Relaxed structures from a DFT study of Zn on Hf's site near the interface of amorphous HfO2 on amorphous InGa3Zn2O8

They can include metastable forms and reference structures, such as a clean host or a free molecule. Learned potentials proposed many of the starting structures, and made any amorphous part.

A periodic cell (Ga60Hf79In20O320Zn41), relaxed in HSE06:
520
Lattice="11 11 0 -11 11 0 0 0 25.96" pbc="T T T"
O -4.787 8.386 -0.001
O 8.262 12.35 -0.002
Ga 0.858 4.842 0.181
Ga 0.872 15.841 0.162
O 0.687 1.316 0.373
O 5.795 8.792 0.381
O 0.641 12.263 0.413
Ga 1.743 20.236 0.484
Ga 1.75 9.39 0.563
O 0.618 18.804 0.577
O 4.492 5.708 0.732
O -6.768 10.952 0.654
O 4.194 11.055 0.653
O 4.428 16.709 0.691
O -0.884 16.73 0.824
O -0.714 5.843 0.919
O 0.341 8.183 0.917
O -7.586 8.421 0.882
O 3.277 8.369 0.895
Zn -6.256 12.843 1.006
Zn 4.764 12.893 1.013
In -1.24 2.455 1.125
In -1.258 13.362 1.132
O 7.854 9.832 1.32
O -3.294 9.888 1.306
Zn 7.227 7.889 1.576
O 1.81 5.515 1.662
O -3.858 5.837 1.692
Zn -3.713 11.776 1.725
Zn 7.353 11.752 1.662
O 1.72 16.455 1.698
O -3.785 16.858 1.728
Zn -3.984 7.934 1.77
In -1.124 20.833 1.827
In -1.228 9.715 1.878
Ga 4.677 9.66 1.879
O -9.976 10.276 1.89
O 1.063 10.355 2.013
Ga -6.556 9.728 2.076
Ga -9.597 12.253 2.119
O -4.818 13.58 2.147
O 6.162 13.681 2.138
Zn -5.295 15.571 2.055
Zn 5.634 15.605 2.066
Ga 1.426 12.252 2.159
O -7.861 12.994 2.188
O 3.145 13.036 2.212
Ga 0.296 17.811 2.209
Ga 0.491 6.777 2.268
O 0.579 3.01 2.365
O -2.053 7.706 2.382
O 0.549 13.923 2.429
In 3.324 17.757 2.407
O -1.546 18.756 2.401
In 3.448 6.746 2.515
O -1.675 11.78 2.467
O 9.361 11.86 2.477
O -2.101 3.747 2.557
Ga -2.142 5.638 2.557
O -2.171 14.6 2.567
Ga -2.115 16.455 2.554
Zn 2.612 3.817 2.688
Zn 2.601 14.838 2.694
O -5.856 8.033 2.841
O 5.185 7.969 2.888
O 5.886 11.025 2.861
O -5.252 11.003 2.981
O 1.585 18.83 3.092
O 1.705 7.83 3.163
O 3.5 10.102 3.346
O 4.21 4.861 3.37
O 4.17 15.964 3.36
O -0.42 5.78 3.538
O -7.702 10.127 3.464
O -0.427 16.638 3.492
Zn 4.092 11.939 3.645
Zn 7.495 13.899 3.568
Ga -9.542 9.624 3.729
Ga 1.712 9.645 3.702
Zn -6.975 11.968 3.7
Zn -3.52 13.773 3.651
Ga 0.135 4.054 3.854
Ga 0.19 14.984 3.912
O -0.881 9.624 4.032
O -9.833 11.742 4.034
O 1.203 11.682 4.11
O -0.687 20.696 4.053
O -2.837 6.026 4.33
O -2.808 17.051 4.283
Ga 6.783 10.627 4.394
In -2.055 7.952 4.53
Ga -4.29 10.621 4.483
In -0.918 11.738 4.496
In 10.075 11.815 4.505
In -1.899 18.946 4.479
O 1.869 4.189 4.556
O 7.146 8.868 4.629
O 1.908 15.2 4.603
Ga -5.659 7.84 4.691
Ga 5.501 7.873 4.684
O -4.008 8.848 4.706
O 3.388 6.804 4.922
O -3.005 11.948 4.934
O 8.01 11.963 4.924
O 3.399 17.921 4.882
O -0.761 2.959 5.026
O -0.731 13.89 5.063
O -4.397 14.561 5.122
O 6.58 14.559 5.085
Ga 3.42 4.983 5.164
O 3.72 12.873 5.245
Ga 3.438 16.076 5.156
O -7.303 12.93 5.277
Ga -3.783 16.196 5.541
Ga -3.832 5.184 5.564
O 1.647 9.285 5.552
O 1.593 20.309 5.592
O -5.173 6.412 5.715
O 5.894 6.435 5.709
O 5.855 11.173 5.894
O -5.135 11.227 5.999
In -9.104 12.252 5.99
In 1.91 12.276 6.005
Ga 2.745 7.973 6.131
Zn 5.036 13.898 6.131
Zn -5.931 13.885 6.183
Ga 2.725 19.037 6.155
O 4.559 8.667 6.301
O -6.466 8.686 6.354
O -1.299 7.907 6.467
O -1.268 18.882 6.451
O -0.192 0.357 6.56
Zn 0.006 9.326 6.596
O -0.216 11.312 6.558
Ga 7.373 12.067 6.713
Zn -0.025 20.349 6.661
Ga -0.543 3.411 6.784
O 4.062 4.497 6.846
Ga -3.545 12.099 6.768
Ga -0.559 14.361 6.822
O 4.045 15.514 6.828
Ga -6.278 10.374 7.118
Ga 4.706 10.367 7.05
O 1.071 2.666 7.285
O -3.075 5.201 7.271
O -0.46 5.155 7.281
O 1.05 13.615 7.344
O -0.48 16.11 7.31
O -3.072 16.191 7.275
Zn 5.631 7.228 7.4
Zn -5.36 7.252 7.405
O -7.988 11.01 7.379
O 3.011 11.018 7.382
O 6.291 13.305 7.542
O -1.906 2.366 7.566
Ga -1.863 6.593 7.606
O -4.677 13.308 7.594
O -1.924 13.301 7.594
Ga -1.897 17.61 7.615
O 2.015 7.448 7.732
O 8.283 10.776 7.743
O 2.021 18.418 7.724
O -2.711 10.751 7.806
O 7.372 7.663 8.221
Ga -1.082 11.599 8.216
Ga 9.871 11.688 8.161
Zn 0.923 5.892 8.284
O -3.63 7.646 8.255
Zn 0.904 16.887 8.271
O 5.751 10.435 8.546
In -3.325 3.602 8.642
O -5.252 10.377 8.629
O 0.397 20.803 8.649
O 0.384 9.842 8.655
In -3.309 14.608 8.686
Ga 4.219 4.676 8.768
Ga 7.399 9.442 8.806
Ga 4.22 15.678 8.756
O -6.469 6.656 8.889
O 4.527 6.662 8.884
Ga -3.561 9.416 8.868
Ga -8.817 10.336 8.883
Ga 2.181 10.367 8.894
Zn 1.788 2.656 8.992
Zn 1.775 13.666 9.049
O -0.803 6.897 9.203
Zn -5.515 12.536 9.199
Zn 5.434 12.538 9.169
O -7.223 13.891 9.171
O 3.766 13.903 9.184
O -0.829 17.901 9.208
Ga 2.831 7.405 9.459
Ga 2.829 18.392 9.452
O 2.359 5.492 9.617
O -7.564 9.175 9.581
O 3.431 9.193 9.573
O -4.981 15.653 9.565
O 6.023 15.65 9.556
O 2.346 16.481 9.606
Ga -0.273 8.688 9.981
O -9.039 11.782 9.952
O 1.947 11.788 10.002
O -1.104 11.996 10.046
O 9.882 12.008 9.993
Ga -0.31 19.696 9.982
O -2.03 9.315 10.133
O 8.911 9.353 10.079
O -3.824 13.079 10.133
O 7.153 13.075 10.06
In -4.663 6.667 10.171
In 6.305 6.663 10.182
O -2.125 4.178 10.42
O 6.363 8.87 10.448
O -4.549 8.87 10.513
O -2.145 15.184 10.464
O 1.313 7.876 10.626
Ga -6.142 9.897 10.649
O 1.301 18.845 10.6
O 1.13 3.16 10.725
Ga -1.442 5.886 10.677
Ga 4.803 9.909 10.689
Ga -1.466 16.893 10.691
O -6.172 11.716 10.785
O 4.793 11.725 10.781
O 1.112 14.175 10.785
Ga 8.297 11.978 10.98
Zn 0.463 0.466 11.066
Ga -2.678 11.981 11.056
O -2.85 6.868 11.184
Zn 0.467 11.475 11.159
In -7.687 13.022 11.189
In 3.289 13.026 11.25
O -2.87 17.903 11.163
Ga 1.842 4.8 11.402
Ga 1.827 15.846 11.389
Zn 7.248 14.508 11.511
Ga 7.896 8.876 11.611
Zn -3.768 14.516 11.581
O 3.546 4.048 11.709
O -0.009 5.354 11.679
Ga -3.006 8.83 11.692
O 3.502 15.047 11.738
O -0.043 16.361 11.716
O 0.054 20.618 11.835
O -5.895 6.688 11.857
O 5.069 6.698 11.861
O 0.101 9.657 11.938
In -0.724 3.193 12.003
In -0.729 14.207 12.082
O 7.648 10.742 12.161
O -3.206 10.71 12.269
O -6.497 9.373 12.364
O 4.407 9.398 12.392
Ga 1.111 8.089 12.529
O 8.374 13.133 12.47
O -2.647 13.152 12.548
Ga 4.75 16.068 12.509
Ga 1.109 19.072 12.485
Ga 4.717 5.095 12.563
O 0.008 1.344 12.739
O -0.038 12.343 12.846
O 2.104 17.369 12.802
O 2.115 6.397 12.861
O -8.16 11.998 12.921
O 6.242 15.114 12.942
O 2.779 12.043 13.004
O -4.75 15.196 13.006
Zn -5.275 8.098 13.149
Zn 5.619 8.104 13.165
O 1.298 3.764 13.285
O 7.51 8.348 13.292
O -0.426 7.404 13.413
O -3.383 8.274 13.376
Zn 10.426 10.52 13.418
O 1.22 14.732 13.382
Zn -0.614 10.513 13.513
O -0.411 18.419 13.464
Zn -7.525 10.277 13.602
Zn 3.398 10.284 13.666
O -1.285 4.24 13.792
O -1.355 15.3 13.846
Hf 0.277 5.539 13.869
Hf 0.281 16.527 13.909
O 2.097 19.683 14.031
Hf 1.551 1.969 14.072
O 2.04 8.684 14.139
Hf 7.413 11.828 14.054
Hf -3.526 11.844 14.151
Hf 1.495 12.957 14.207
O 4.33 5.288 14.419
O 4.383 16.3 14.363
Zn -2.091 18.677 14.367
Zn -2.089 7.424 14.514
Hf 3.249 17.999 14.617
Hf 3.166 6.967 14.733
O 8.972 10.732 14.663
O 5.704 13.037 14.684
O -5.23 13.094 14.746
O -1.993 10.75 14.829
O -6.033 8.005 14.944
O 4.923 7.971 14.978
O -10.347 10.985 14.972
Hf 5.811 15.041 15.015
Hf -5.189 15.091 15.071
O 0.65 11.088 15.16
O 6.159 10.633 15.264
O -4.83 10.662 15.28
O 8.427 13.167 15.305
O 1.823 16.701 15.313
O 1.687 5.666 15.379
O -2.51 13.175 15.424
O -7.629 10.595 15.523
O -8.01 13.413 15.5
O -3.607 5.079 15.572
O -0.877 5.927 15.637
O 3.339 10.575 15.584
O 2.953 13.395 15.584
O 0.297 2.377 15.654
O -3.581 16.095 15.672
Hf -1.802 4.076 15.808
O -0.652 16.798 15.76
O 0.228 13.582 15.885
Hf -1.804 15.118 15.865
O -2.982 18.95 16.024
Hf -9.418 9.584 16.109
Hf 9.959 11.927 16.053
Hf -6.366 12.036 16.115
Hf 4.653 11.988 16.121
O -3.041 7.859 16.15
Hf 1.548 9.518 16.209
Hf -1.016 11.948 16.223
Hf -4.798 8.879 16.423
Hf 6.206 8.861 16.409
O 2.736 18.723 16.54
O 2.71 7.695 16.617
O 0.087 19.145 16.553
O 0.027 8.092 16.675
O 5.475 14.928 16.993
Hf 1.002 17.407 16.982
Hf 1.829 3.002 17.135
O -0.028 4.116 17.143
Hf 0.707 6.193 17.093
O -5.527 14.981 17.06
O 10.303 10.398 17.286
Hf 1.921 13.966 17.282
O -0.715 10.353 17.445
O -5.503 7.198 17.533
O 5.577 7.169 17.56
O -5.021 12.205 17.623
O 6 12.186 17.611
O -0.011 15.188 17.552
Hf -1.783 19.511 17.61
O -2.551 4.246 17.709
Hf -1.82 8.486 17.697
Hf -4.113 5.641 17.771
O 7.599 9.717 17.84
O -2.548 15.166 17.813
O -1.493 1.743 17.871
O -3.424 9.731 17.854
O 5.02 9.671 17.934
O -8.752 10.036 17.884
O 2.26 9.983 17.948
O -7.449 12.925 17.887
O 3.583 12.882 17.931
Hf -4.07 16.616 17.869
O 2.198 4.827 18.013
O -5.989 9.691 17.957
O 2.33 15.816 18
O -1.514 12.672 18.063
O 1.095 1.682 18.422
Hf -7.306 8.104 18.428
Hf 3.715 8.063 18.438
O -0.152 16.351 18.426
O 1.139 12.587 18.479
O -2.555 17.852 18.561
O -2.702 6.856 18.677
Hf -5.666 13.83 18.806
Hf 5.359 13.839 18.787
Hf -0.974 3.537 18.904
O -0.241 5.797 18.934
O 1.581 18.414 18.87
O 1.676 7.49 19.004
Hf -4.582 10.906 19.221
Hf 6.467 10.903 19.221
Hf 10.131 11.209 19.195
Hf -1.135 14.41 19.163
Hf -0.886 11.14 19.34
Hf 2.756 11.439 19.332
Hf -8.287 11.491 19.295
O -0.792 19.937 19.341
O 6.062 15.819 19.37
O -0.832 8.667 19.497
O -4.827 15.755 19.492
O 3.834 6.388 19.648
O 3.796 17.494 19.696
O -4.028 13.114 19.822
O 6.966 13.11 19.808
Hf 1.746 5.581 19.912
Hf 1.762 16.559 19.905
O -6.334 11.908 19.976
O 4.71 11.88 19.993
O -7.747 9.37 20.078
O 3.326 9.368 20.111
O -10.121 10.82 20.194
O -2.687 10.759 20.151
O 8.365 10.791 20.15
O 0.711 14.779 20.237
O 0.712 3.832 20.267
O -2.124 4.461 20.284
O 0.892 10.743 20.256
Zn -1.66 17.442 20.349
O -1.064 1.94 20.385
O 4.272 14.402 20.423
Hf -1.55 6.426 20.46
Hf 1.021 8.732 20.527
O -6.706 14.404 20.477
Hf 0.897 19.754 20.494
O -1.037 12.839 20.555
O -2.042 15.464 20.612
O 6.197 9.635 20.872
O -4.891 9.694 20.922
O 0.322 17.691 21.046
O -8.598 12.65 21.077
O 2.453 12.573 21.113
Hf 4.739 16.304 21.146
Hf 4.681 5.305 21.194
O 0.379 6.795 21.273
O -2.925 7.643 21.325
Hf 7.613 14.222 21.339
Hf -3.547 14.293 21.378
Hf 0.56 2.198 21.506
O -2.767 18.55 21.465
Hf 0.645 13.192 21.556
O 2.621 5.556 21.736
O 2.611 16.484 21.698
Hf 8.188 9.529 21.768
Hf -2.939 9.589 21.821
O -0.635 20.477 21.85
Hf -6.659 8.994 21.858
Hf 4.423 9.062 21.872
O -0.756 9.455 21.926
O -4.371 4.881 21.951
O -5.719 7.139 22.016
O 5.226 7.157 21.988
Hf -6.812 12.983 22.046
Hf 4.269 12.986 22.008
O 2.304 8.406 22.148
O -4.41 15.952 22.066
O 2.245 19.337 22.105
O -1.887 5.66 22.482
O -6.808 10.924 22.511
O 4.342 10.955 22.54
O 6.264 13.113 22.545
O -4.822 13.128 22.576
O -2.255 2.725 22.93
O 4.25 14.948 22.875
O -6.786 14.977 22.944
Hf -3.924 17.756 22.94
Hf -3.784 6.645 22.954
O -2.408 13.838 22.998
Hf 1.577 17.664 23.029
O 0.472 3.427 23.093
Hf 1.631 6.756 23.083
O 0.496 14.377 23.134
O 0.471 0.902 23.216
O 0.448 11.874 23.243
O 7.005 8.739 23.416
O -3.862 8.679 23.474
O 8.747 10.541 23.505
O -2.37 10.729 23.473
Hf -0.377 10.117 23.73
Hf -0.211 21.068 23.738
Hf -1.317 4.307 23.841
O -2.124 17.026 23.764
O 0.208 19.064 23.817
O 0.359 8.197 23.993
O -6.763 8.883 23.993
O 4.238 8.886 24.011
O -7.842 12.668 24.025
O 3.213 12.669 24.002
Hf -1.3 15.207 23.997
O 3.086 17.316 24.325
O 3.095 6.35 24.417
O 0.302 5.769 24.488
O -5.214 5.928 24.47
Hf 7.102 13.142 24.461
Hf -3.938 13.194 24.495
O 0.343 16.675 24.486
O 5.851 6.074 24.562
Hf -7.094 10.807 24.553
Hf 4.002 10.828 24.588
Hf 1.266 2.17 24.653
O -2.56 6.635 24.735
O -4.963 11.29 24.707
Hf 1.324 13.069 24.706
Hf 4.129 4.493 24.839
O 6.189 11.225 24.773
Hf 4.127 15.44 24.764
O -9.126 10.185 24.886
O -2.973 3.928 24.988
O 1.945 10.325 24.971
Hf -3.526 9.915 25.144
Hf 7.625 9.744 25.154
O -2.934 14.874 25.238
Hf -6.404 7.409 25.335
Hf -0.943 18.277 25.298
Hf -0.828 7.335 25.385
Hf 4.552 7.478 25.422
O -1.452 9.372 25.442
O -5.612 13.997 25.433
O 5.421 13.969 25.377
O -0.317 3.476 25.524
O 2.327 3.813 25.465
O 2.333 14.762 25.472
O -1.159 20.507 25.533
O -0.29 14.385 25.559
O -2.928 18.614 25.624
Zn -3.772 5.457 25.797
Zn -3.606 16.603 25.762
O -2.814 12.219 25.896
